Calculated properties

We ran rev-vdW-DF2//r2SCAN+rVV10 on the reaction H2O(g) → O(surface) + H2(g) on Si$_{0.5}$Ge$_{0.5}$(100) with 3.3 O atoms per nm² adsorbed onto its 2×1 phase of doubly H-occupied dimers (one H on each atom) (cell area 1.23 nm²) (remark: r2SCAN+rVV10 missed its lab check on metals; a rebuilt layer, which a real surface needn't reach; one random arrangement of the alloy) and found that its average reaction energy from zero to this coverage is -1.23 eV. When the reaction OH(surface) + HCl(g) → Cl(surface) + H2O(g) on hydroxylated MgO(111), with 13.1 bridging OH per nm², after replacing 6.6 OH per nm² by Cl (0.92 nm² cell) is calculated with HSE06//r2SCAN+rVV10 (remark: not checked against measurements), the average reaction energy from zero to this coverage is 0.17 eV and the coverage-averaged reaction energy, 3.3 nm⁻² → this coverage is 0.56 eV. When the reaction HCl(g) → HCl(surface, split or whole) on Si(110) with a full top-site H termination (one H per top Si atom) after adsorbing 1.6 HCl per nm² (cell area 1.25 nm²) is calculated with r2SCAN+rVV10 (remark: this method missed its lab check on metals; a rebuilt layer, which a real surface needn't reach), the average reaction energy from zero to this coverage is -0.69 eV and the coverage-averaged reaction energy, 0.8 nm⁻² → this coverage is -0.92 eV. We ran r2SCAN+rVV10 on the reaction O(g) → O(surface) on copper (111) surface, bare before adsorption, with 13.7 × 10¹⁴ O atoms/cm² adsorbed (cell area 0.66 nm²) (remark: this method missed its lab check; a rebuilt layer, which a real surface needn't reach) and found that its average reaction energy from zero to this coverage is -4.45 eV. When the reaction H(g) → H(surface) on aluminum (111) surface, bare before adsorption, with 3.6 × 10¹⁴ H atoms/cm² adsorbed (cell area 0.83 nm²) is calculated with RPBE//r2SCAN+rVV10 (remark: r2SCAN+rVV10 missed its lab check), the average reaction energy from zero to this coverage is -1.92 eV. We ran RPBE//r2SCAN+rVV10 on the reaction 1/2 F2(g) → F(surface) on TiN(111), with a full layer of O in the places of the next N, after adsorbing 6.5 F per nm² (cell area 0.93 nm²) (remark: not checked against measurements; a rebuilt layer, which a real surface needn't reach) and found that its average reaction energy from zero to this coverage is -3.45 eV and its coverage-averaged reaction energy, 3.2 nm⁻² → this coverage is -2.82 eV. When the reaction I(g) → I(surface) on platinum (111) surface, bare before adsorption, with 11.2 × 10¹⁴ I atoms/cm² adsorbed (cell area 0.80 nm²) is calculated with RPBE//r2SCAN+rVV10 (remark: r2SCAN+rVV10 missed its lab check; a rebuilt layer, which a real surface needn't reach; r2SCAN+rVV10's magnetism here may be an artefact), the average reaction energy from zero to this coverage is -1.40 eV. When the reaction OH(surface) + 1/2 Cl2(g) → Cl(surface) + 1/2 O2(g) + 1/2 H2(g) on rearranged OH-bearing amorphous InGaZnO$_4$ slab with 5.2 Cl atoms per nm² in place of OH (cell area 1.16 nm²) is calculated with HSE06//r2SCAN+rVV10 (remark: not checked against measurements; a rebuilt layer, which a real surface needn't reach; one patch of a glass that a learned potential made), the average reaction energy from zero to this coverage is 1.12 eV. We ran r2SCAN+rVV10 on the reaction O(surface) + Br2(g) → 2 Br(surface) + 1/2 O2(g) on Br-substituted m-ZrO$_2$(-111), initially bare, with 1.5 O per nm² removed and 2 Br added for each (cell area 1.33 nm²) (remark: not checked against measurements) and found that its average reaction energy from zero to this coverage is -0.97 eV. We ran HSE06//r2SCAN+rVV10 on the reaction OH(surface) + 1/2 Br2(g) → Br(surface) + 1/2 O2(g) + 1/2 H2(g) on rearranged hydroxyl-terminated (OH) hexagonal La$_2$O$_3$(0001) slab in which Br atoms replace 0.8 OH groups per nm² (cell area 1.20 nm²) (remark: not checked against measurements) and found that its average reaction energy from zero to this coverage is 0.49 eV. When the reaction O(surface) + 2 HF(g) → 2 F(surface) + H2O(g) on initially clean α-MoO$_3$(010) surface with 5.4 O atoms per nm² each replaced by 2 F (cell area 1.29 nm²) is calculated with RPA@PBEsol//r2SCAN+rVV10 (remark: not checked against measurements; a rebuilt layer, which a real surface needn't reach; the slab may be too thin), the average reaction energy from zero to this coverage is -0.10 eV. We ran RPBE//r2SCAN+rVV10 on the reaction HI(g) → I(surface) + 1/2 H2(g) on initially clean NiSi(010) (Pnma setting, b the shortest axis) after adsorption of 7.1 I/nm² (cell area 1.13 nm²) (remark: not checked against measurements; a rebuilt layer, which a real surface needn't reach; the starting surface has a lower form) and found that its average reaction energy from zero to this coverage is -0.84 eV. When the reaction O(surface) + F2(g) → 2 F(surface) + 1/2 O2(g) on rearranged form of bare β-Ga2O3(010), after replacing 5.1 O per nm² by 2 F each (1.37 nm² cell) is calculated with RPBE//r2SCAN+rVV10 (remark: not checked against measurements; a rebuilt layer, which a real surface needn't reach), the average reaction energy from zero to this coverage is -4.36 eV. When the reaction O(surface) + H2S(g) → S(surface) + H2O(g) on rearranged form of bare monoclinic HfO2(001), after replacing 11.4 O per nm² by S (cell area 1.05 nm²) is calculated with rev-vdW-DF2//r2SCAN+rVV10 (remark: not checked against measurements; a rebuilt layer, which a real surface needn't reach), the average reaction energy from zero to this coverage is 0.37 eV and the coverage-averaged reaction energy, 8.5 nm⁻² → this coverage is 0.75 eV. We ran r2SCAN+rVV10 on the reaction HCl(g) → HCl(surface, split or whole) on initially bare Ge(100), with buckled dimers (p(2×2)), after adsorbing 0.8 HCl per nm² (1.28 nm² cell) (remark: this method missed its lab check on metals) and found that its average reaction energy from zero to this coverage is -1.94 eV. When the reaction H(surface) + 1/2 F2(g) → F(surface) + 1/2 H2(g) on 4H-SiC(0001), with one H on each top Si atom, after replacing 9.2 H per nm² by F (cell area 0.98 nm²) is calculated with RPBE//r2SCAN+rVV10 (remark: r2SCAN+rVV10 missed its lab check on metals; a rebuilt layer, which a real surface needn't reach; on the hexagonally stacked one of this polytype's two terraces), the average reaction energy from zero to this coverage is -3.78 eV. We ran RPBE//r2SCAN+rVV10 on the reaction 1/2 Br2(g) → Br(surface) on ruthenium (0001) surface, bare before adsorption, with 5.3 × 10¹⁴ Br atoms/cm² adsorbed (cell area 0.76 nm²) (remark: r2SCAN+rVV10 missed its lab check) and found that its average reaction energy from zero to this coverage is -1.94 eV and its coverage-averaged reaction energy, 4.0 nm⁻² → this coverage is -2.01 eV. When the reaction O(surface) + Br2(g) → 2 Br(surface) + 1/2 O2(g) on initially bare rutile-phase TiO$_2$(110) with O replaced by Br (2 Br per O) at an areal density of 2.6 O nm⁻² (cell area 1.15 nm²) is calculated with r2SCAN+rVV10 (remark: not checked against measurements; a rebuilt layer, which a real surface needn't reach; sensitive to the slab's thickness), the average reaction energy from zero to this coverage is 0.37 eV. We ran rev-vdW-DF2//r2SCAN+rVV10 on the reaction 1/2 N2(g) → N(surface) on initially bare Ir(111), after adsorbing 3.9 N per nm² (0.76 nm² cell) (remark: r2SCAN+rVV10 missed its lab check) and found that its average reaction energy from zero to this coverage is -0.16 eV and its coverage-averaged reaction energy, 1.3 nm⁻² → this coverage is -0.10 eV. When the reaction NH2(surface) + HCl(g) → Cl(surface) + NH3(g) on AlN(0001), with NH2 on three in four of the top Al atoms and NH3 on the rest, after replacing 3.0 NH2 per nm² by Cl (1.00 nm² cell) is calculated with r2SCAN+rVV10 (remark: not checked against measurements; the polar slab has an unscreened field), the average reaction energy from zero to this coverage is -1.01 eV and the coverage-averaged reaction energy, 1.0 nm⁻² → this coverage is -0.94 eV. When the reaction HCl(g) → HCl(surface, split or whole) on initially clean GaN(10-10) with 9.1 adsorbed HCl molecules per nm² (cell area 0.99 nm²) is calculated with HSE06//r2SCAN+rVV10 (remark: not checked against measurements; a rebuilt layer, which a real surface needn't reach), the average reaction energy from zero to this coverage is -1.99 eV and the coverage-averaged reaction energy, 6.1 nm⁻² → this coverage is -0.44 eV. We ran r2SCAN+rVV10 on the reaction 1/2 F2(g) → F(surface) on initially bare CoSi2(111), ending in a Si-Co-Si trilayer, after adsorbing 8.2 F per nm² (cell area 1.10 nm²) (remark: not checked against measurements) and found that its average reaction energy from zero to this coverage is -4.45 eV and its coverage-averaged reaction energy, 3.6 nm⁻² → this coverage is -4.70 eV. When the reaction H2S(g) → S(surface) + H2(g) on RuAl (110) surface, bare before adsorption, with 4.0 × 10¹⁴ S atoms/cm² adsorbed (cell area 1.00 nm²) is calculated with r2SCAN+rVV10 (remark: this method missed its lab check; r2SCAN+rVV10's magnetism here may be an artefact), the average reaction energy from zero to this coverage is -2.37 eV. We ran r2SCAN+rVV10 on the reaction OH(surface) + 1/2 F2(g) → F(surface) + 1/2 O2(g) + 1/2 H2(g) on hydroxylated rutile SnO2(110), with 4.7 terminal OH and 4.7 bridging OH per nm², after replacing 9.3 OH per nm² by F (cell area 1.29 nm²) (remark: not checked against measurements; sensitive to the slab's thickness) and found that its average reaction energy from zero to this coverage is -0.33 eV.